Computed values

We ran r2SCAN+SOC on InGa2N3 in Cc and found that its r²SCAN bandgap including SOC is 1.16 eV.